First-principles data

| Compound | Symmetry | System | Theory | Calculated bandgap [eV] |
|---|---|---|---|---|
| TiMn2Ga5 | I4/mmm | (100) surface, 5.7 Å film | vdW-DF-C09 | 0.0 |